Q: What does TASK on r2SCAN+rVV10 geometries give for a shorted capacitor of polar (Pca21) Hf0.5Zr0.5O2 (001) between W(110) electrodes (8 cation planes thick, ordered alloy, bcc W strained to fit the film, abrupt single-domain model, polarization counted from cubic fluorite, with Mo in place of all the outermost cations and 1 O added for each outermost cation at its top interface) (remark: not checked against measurements; sensitive to spin; such voltages were far off in lab checks, mostly with the wrong sign)?
A: The built-in voltage (top electron barrier minus bottom, at zero displacement field) is 0.47 V.

Task: estimate the PBEsol on r2SCAN+rVV10 geometries result for a short-circuited Mo(110)/Hf0.5Zr0.5O2(001)/Mo(110) capacitor with a polar Pca2_1 film (8 cation planes thick, ordered alloy, bcc Mo strained to fit the film, abrupt single-domain model, polarization counted from cubic fluorite, with Ti in place of all the outermost cations at its top interface) (remark: not checked against measurements; such voltages were far off in lab checks, mostly with the wrong sign).
Answer: built-in voltage (top electron barrier minus bottom, at zero displacement field) 0.05 V

Q: What does RPBE on r2SCAN+rVV10 geometries give for a shorted capacitor of tetragonal (P4mm) PbZr0.5Ti0.5O3 (001) between TiN(001) electrodes (16 cation planes thick, ending in (Zr,Ti)O2 below and PbO above, ordered alloy, rock-salt TiN strained to fit the film, abrupt single-domain model) (remark: not checked against measurements; the electrode is strained by up to 5.5%; sensitive to spin; a band edge may be pinned at the Fermi level; carriers spilled into the film in r2SCAN+rVV10, so barriers and fields reflect a pinned band edge, not the interface; electrons in the film probably pin an interface's barrier; such voltages were far off in lab checks, mostly with the wrong sign)?
A: The built-in voltage (top electron barrier minus bottom, at zero displacement field) is 0.15 V.

Task: estimate the PBEsol on r2SCAN+rVV10 geometries result for a shorted capacitor of polar (Pca21) HfO2 (001) between W(110) electrodes (8 cation planes thick, bcc W strained to fit the film, abrupt single-domain model, polarization counted from cubic fluorite, with 1/2 O added for each outermost cation at its top interface) (remark: not checked against measurements; such voltages were far off in lab checks, mostly with the wrong sign).
Answer: built-in voltage (top electron barrier minus bottom, at zero displacement field) -0.01 V

Q: What does TASK on r2SCAN+rVV10 geometries give for a shorted capacitor of polar (Pca21) Hf0.5Zr0.5O2 (001) on Ti-ended TiN(111) and under Nb-ended NbN(111) (8 cation planes thick, ordered alloy, rock-salt TiN and rock-salt NbN strained to fit the film, abrupt single-domain model, polarization counted from cubic fluorite) (remark: not checked against measurements; an electrode reconstructed; electrons in the film probably pin an interface's barrier; such voltages were far off in lab checks, mostly with the wrong sign)?
A: The built-in voltage (top electron barrier minus bottom, at zero displacement field) is 0.01 V.

Q: What does TASK on r2SCAN+rVV10 geometries give for a short-circuited CoSi2(001)/Hf0.5Zr0.5O2(001)/CoSi2(001) capacitor with a ferroelectric Pca2_1 film and Si-terminated electrodes (8 cation planes thick, ordered alloy, fluorite-type CoSi2 strained to fit the film, abrupt single-domain model, polarization counted from cubic fluorite, with 1/2 O removed and 1/2 N added for each outermost cation at its top interface) (remark: not checked against measurements; the electrode is strained by up to 5.1%; such voltages were far off in lab checks, mostly with the wrong sign)?
A: The built-in voltage (top electron barrier minus bottom, at zero displacement field) is 0.24 V.

Q: What does TASK on r2SCAN+rVV10 geometries give for a shorted capacitor of polar (Pca21) ZrO2 (111) between Ru(0001) electrodes (6 cation planes thick, hcp Ru strained to fit the film, abrupt single-domain model, polarization counted from cubic fluorite, with 1/2 O removed and 1/2 F added for each outermost cation at its top interface) (remark: not checked against measurements; such voltages were far off in lab checks, mostly with the wrong sign)?
A: The built-in voltage (top electron barrier minus bottom, at zero displacement field) is -0.15 V.